Calculated properties

| compound | case | theory | remark | O 1s binding energy shift without final-state effects, relative to the O average in the defect-free film [eV] | initial-state O 1s core-level shift (CLS) from the same atom's binding energy in the pristine structure [eV] |
|---|---|---|---|---|---|
| low-density amorphous InGaZnO4 (5.24 g/cm³) | O atom (bonded to 1 Ga and 3 Zn; 3.85 Å from the defect) at interstitial H (charge +1; as a hydroxyl; nearest metals Zn at 2.6 Å, In at 2.6 Å, In at 2.7 Å, Zn at 2.9 Å and Zn at 3.1 Å) | r2SCAN | not checked against measurements; a learned potential made the glass; without the cell's charged background, about 0.2 eV higher per unit of positive charge; with the core hole its sign may differ | 0.45 | 0.18 |
| amorphous oxide with a metal composition of In:Ga:Zn = 1:3:6 | O atom (bonded to 2 Ga and 1 Zn; 3.51 Å from the defect) at an O vacancy holding one H (charge +1; as H on metal; the missing O was bonded to 1 In, 1 Ga and 1 Zn; nearest metals Ga at 2.0 Å, Zn at 2.3 Å, In at 2.7 Å, Zn at 3.3 Å and Zn at 3.5 Å) | r2SCAN | not checked against measurements; a learned potential made the glass; includes a lasting rearrangement of the glass; without the cell's charged background, about 0.2 eV higher per unit of positive charge; with the core hole its sign may differ | -0.27 | -0.03 |